DFT results

r2SCAN+D4, averaged at 300 K run on alpha-BiI (C2/m, no. 12) finished: mean hole mass = 0.78 mₑ
r2SCAN+rVV10, averaged at 300 K run on SnSr2 (Pnma, no. 62) finished: mean hole mass = 0.46 mₑ
r2SCAN+rVV10, averaged at 300 K run on CsAu2Bi (P4/nmm) finished: mean hole mass = 0.56 mₑ
r2SCAN+rVV10, averaged at 300 K run on CsPZn (P4/nmm, no. 129) finished: mean hole mass = 0.54 mₑ
a calculation of effective masses (r2SCAN on HSE06's structure, without spin-orbit coupling) run on ZnCN2 (I-42d) finished: mean hole mass = 2.31 mₑ, density-of-states mass of the electrons = 0.79 mₑ, electron mass in the lightest direction = 0.77 mₑ, electron mass in the heaviest direction = 0.84 mₑ, electrons' distance to the next band at their edge = 1.06 eV, density-of-states mass of the holes = 8.72 mₑ
r2SCAN+rVV10, averaged at 300 K run on LiGeBr3 (Pnma) finished: mean hole mass = 2.18 mₑ
a calculation of effective masses (r2SCAN on HSE06's structure, without spin-orbit coupling) run on O6SbSiY (P312, no. 149) finished: mean hole mass = 4.93 mₑ, density-of-states mass of the electrons = 0.51 mₑ, electron mass in the lightest direction = 0.48 mₑ, electron mass in the heaviest direction = 0.64 mₑ, electrons' distance to the next band at their edge = 2.34 eV, density-of-states mass of the holes = 15.70 mₑ
r2SCAN+rVV10, averaged at 300 K run on AgBiBr6Rb2 (Fm-3m, no. 225) finished: mean hole mass = 0.39 mₑ